Simulation summary

Q: What does r²SCAN+D3(BJ) give for a 2D slab of monoclinic TiZrSe2Te2 (P2/m, #10) (1L nanosheet)?
A: The mean distance to the nearest neighbour is 2.666 Å, the height between the outermost atoms is 3.586 Å, the lattice constant a is 3.760 Å and the lattice constant b is 6.547 Å.

Q: What does HSE06 give for the (100) surface of GaAl2PSb2 (Imm2) (4.2 Å film)?
A: The mean distance to the nearest neighbour is 2.412 Å, the distance between the film's outermost nuclei is 2.909 Å and the shortest distance between two atoms is 2.296 Å.

Q: What does r²SCAN give for the (10-10) surface plane of hexagonal Pt5Mo (P-62m, #189) (4.1 Å thick film)?
A: The mean distance to the nearest neighbour is 2.685 Å, the distance between the film's outermost nuclei is 2.705 Å and the shortest distance between two atoms is 2.647 Å.

Task: estimate the r²SCAN result for the (1 0 0) surface plane of orthorhombic Pt5Ta (Cmmm, #65) (9.8 Å thick film).
Answer: mean distance to the nearest neighbour 2.686 Å, distance between the film's outermost nuclei 7.803 Å and shortest distance between two atoms 2.638 Å

Task: estimate the r²SCAN result for the (11-20) surface plane of hexagonal AlTaTiN (P-6m2, #187) (6.0 Å thick film).
Answer: mean distance to the nearest neighbour 2.192 Å, distance between the film's outermost nuclei 4.505 Å and shortest distance between two atoms 1.935 Å

Q: What does r²SCAN give for the (1 1 0) surface plane of tetragonal NbZr2Hf2N5 (I4mm, #107) (9.0 Å thick film)?
A: The mean distance to the nearest neighbour is 2.173 Å, the distance between the film's outermost nuclei is 7.261 Å and the shortest distance between two atoms is 2.075 Å.

Task: estimate the r²SCAN result for the (100) surface of La3Ni7Cu2 (C2/m) (12.3 Å film).
Answer: mean distance to the nearest neighbour 2.547 Å, distance between the film's outermost nuclei 11.27 Å and shortest distance between two atoms 2.414 Å

Task: estimate the r²SCAN result for the (1 1 0) surface plane of tetragonal Zn2Ni3Ti (P4/mmm, #123) (5.8 Å thick film).
Answer: mean distance to the nearest neighbour 2.444 Å, distance between the film's outermost nuclei 4.398 Å and shortest distance between two atoms 2.389 Å

Q: What does r²SCAN give for the (110) surface of Mg4TiPt5 (P4/mmm) (6.2 Å film)?
A: The mean distance to the nearest neighbour is 2.665 Å, the distance between the film's outermost nuclei is 4.618 Å and the shortest distance between two atoms is 2.557 Å.

Task: estimate the r²SCAN result for a 2D slab of Pt2Nb2SeS3Te4.
Answer: mean distance to the nearest neighbour 2.524 Å, height between the outermost atoms 3.593 Å, lattice constant a 7.253 Å, lattice constant b 12.38 Å, mean distance from Se to its 3 nearest neighbours 2.543 Å and mean distance from S to its 3 nearest neighbours 2.472 Å

Task: estimate the r²SCAN result for the (11-20) surface of Pt2PdGe4 (R-3m) (6.0 Å film).
Answer: mean distance to the nearest neighbour 2.480 Å, distance between the film's outermost nuclei 4.437 Å and shortest distance between two atoms 2.417 Å

Task: estimate the PBEsol result for the (100) surface of HfSnSe2Te2 (C2/m) (6.2 Å film).
Answer: mean distance to the nearest neighbour 2.775 Å, distance between the film's outermost nuclei 3.619 Å and shortest distance between two atoms 2.664 Å

Q: What does PBEsol give for a (11-20) surface slab of SnPbTe2 (t_film ≈ 9 Å, surface ∥ parent {110}_cubic, outermost Te → Se)?
A: The mean distance to the nearest neighbour is 2.886 Å, the height between the outermost atoms is 6.397 Å and the distance from a replaced site to the nearest atom of the rest of the film is 2.718 Å.

Task: estimate the r²SCAN result for the (1 1 0) surface plane of cubic SrB6 (Pm-3m, #221) (8.9 Å thick film).
Answer: mean distance to the nearest neighbour 1.871 Å, distance between the film's outermost nuclei 7.608 Å and shortest distance between two atoms 1.622 Å

Task: estimate the r²SCAN result for the (110) surface of MoNi2Cu (P4/mmm) (3.7 Å film).
Answer: mean distance to the nearest neighbour 2.417 Å, distance between the film's outermost nuclei 1.787 Å and shortest distance between two atoms 2.400 Å

Task: estimate the PBEsol result for the (10-10) surface plane of rhombohedral PrBa2SbO6 (R-3, #148) (3.5 Å thick film).
Answer: mean distance to the nearest neighbour 2.072 Å, distance between the film's outermost nuclei 3.390 Å and shortest distance between two atoms 1.911 Å

Task: estimate the HSE06 result for the (11-20) surface plane of rhombohedral AuLaO (R-3m, #166) (10.1 Å thick film).
Answer: mean distance to the nearest neighbour 2.486 Å, distance between the film's outermost nuclei 8.517 Å and shortest distance between two atoms 2.277 Å

Task: estimate the r²SCAN result for the (0 0 1) surface plane of orthorhombic SnRh2 (Pnma, #62) (16.0 Å thick film).
Answer: mean distance to the nearest neighbour 2.649 Å, distance between the film's outermost nuclei 14.59 Å and shortest distance between two atoms 2.517 Å

Q: What does HSE06 give for the (0 1 0) surface plane of monoclinic ZnCd3Se3Te (Cm, #8) (8.6 Å thick film)?
A: The mean distance to the nearest neighbour is 2.549 Å, the distance between the film's outermost nuclei is 7.292 Å and the shortest distance between two atoms is 2.399 Å.

Task: estimate the HSE06 result for the (11-20) surface plane of rhombohedral InYSe2 (R3m, #160) (4.0 Å thick film).
Answer: mean distance to the nearest neighbour 2.796 Å, distance between the film's outermost nuclei 2.781 Å and shortest distance between two atoms 2.706 Å

Task: estimate the r²SCAN result for the (0 0 1) surface plane of orthorhombic MnCrV3 (Cmcm, #63) (4.0 Å thick film).
Answer: mean distance to the nearest neighbour 2.265 Å, distance between the film's outermost nuclei 1.873 Å and shortest distance between two atoms 2.223 Å

Task: estimate the HSE06 result for the (0 1 0) surface plane of orthorhombic PdK2F3Br (Amm2, #38) (19.8 Å thick film).
Answer: mean distance to the nearest neighbour 2.244 Å, distance between the film's outermost nuclei 18.86 Å and shortest distance between two atoms 1.952 Å

Q: What does r²SCAN give for the (1 0 0) surface plane of orthorhombic Ni5ZrB2 (Immm, #71) (6.7 Å thick film)?
A: The mean distance to the nearest neighbour is 2.060 Å, the distance between the film's outermost nuclei is 5.119 Å and the shortest distance between two atoms is 1.970 Å.

Q: What does HSE06 give for the (0 0 1) surface plane of monoclinic HgRbSbSe3 (P21/c, #14) (4.2 Å thick film)?
A: The mean distance to the nearest neighbour is 2.660 Å, the distance between the film's outermost nuclei is 4.826 Å and the shortest distance between two atoms is 2.482 Å.

Q: What does HSE06 give for the (1 1 0) surface plane of triclinic GaFrSSe (P-1, #2) (10.6 Å thick film)?
A: The mean distance to the nearest neighbour is 2.645 Å, the distance between the film's outermost nuclei is 8.834 Å and the shortest distance between two atoms is 2.225 Å.

Q: What does HSE06 give for the (1 0 0) surface plane of monoclinic Bi2O2Se (C2/c, #15) (8.3 Å thick film)?
A: The mean distance to the nearest neighbour is 2.270 Å, the distance between the film's outermost nuclei is 6.336 Å and the shortest distance between two atoms is 2.095 Å.

Q: What does r²SCAN give for the (0 1 0) surface plane of orthorhombic FeN2 (Pnnm, #58) (6.8 Å thick film)?
A: The mean distance to the nearest neighbour is 1.488 Å, the distance between the film's outermost nuclei is 5.236 Å and the shortest distance between two atoms is 1.262 Å.

Task: estimate the HSE06 result for the (110) surface of HfV2O6 (C2/m) (12.9 Å film).
Answer: mean distance to the nearest neighbour 1.802 Å, distance between the film's outermost nuclei 12.15 Å and shortest distance between two atoms 1.661 Å

Task: estimate the r²SCAN result for the (11-20) surface plane of hexagonal PtBaTe (P63/mmc, #194) (6.9 Å thick film).
Answer: mean distance to the nearest neighbour 2.854 Å, distance between the film's outermost nuclei 4.957 Å and shortest distance between two atoms 2.554 Å

Task: estimate the r²SCAN result for the (1 0 0) surface plane of tetragonal Pt4Sr2Si3 (I-4m2, #119) (4.1 Å thick film).
Answer: mean distance to the nearest neighbour 2.494 Å, distance between the film's outermost nuclei 3.327 Å and shortest distance between two atoms 2.316 Å

Task: estimate the HSE06 result for the (0 0 1) surface plane of monoclinic SnIn2Br2I2 (C2/m, #12) (15.0 Å thick film).
Answer: mean distance to the nearest neighbour 3.118 Å, distance between the film's outermost nuclei 12.87 Å and shortest distance between two atoms 2.988 Å

Task: estimate the HSE06 result for the (0 0 1) surface plane of monoclinic HfTlS2Cl (P21/m, #11) (8.4 Å thick film).
Answer: mean distance to the nearest neighbour 2.561 Å, distance between the film's outermost nuclei 7.186 Å and shortest distance between two atoms 2.359 Å